Computed values

Crystal & Symmetry & System & Theory & Remark & Calculated smallest valence-to-conduction band gap at the same k-point [eV] & experimental value \\
\hline
SrTeF6 & C2/m & - & HSE12 & - & 6.062 & - \\
Pb3SnCd2Se6 & P-3m1 & - & hybrid DFT (HSE06) & - & 0.739 & - \\
Na4TeO5 & I4 & +0.5% biaxial strain in the (110) plane & TPSSh & - & 3.214 & - \\
C6H11NO5 & P1 & at 4 GPa & HSE06+D3 & - & 6.522 & - \\
BeSe & P-3m1 & constrained to the BeS lattice & LMBJ & - & 4.675 & unstrained BeSe (zincblende, F-43m): smallest direct gap 5.5 eV (direct gap at zone centre) \\
InGa2Al3As6 & P3m1 & -0.8% strain applied along the [11-20] axis & r2SCAN+D3(BJ) & doubtful: the cell may not be fully relaxed & 0.996 & - \\
ordered Mg0.25Zn0.75S0.25Te0.75 & Amm2 & -2% strain applied along the [100] axis & BLYP & - & 0.477 & - \\
ZnBi2O6 & Pnnm & constrained to the NiBi2O6 lattice & DFT (r2SCAN) & - & 0.557 & unstrained ZnBi2O6 (P42/mnm): optical gap 1.53 eV (diffuse reflectance) \\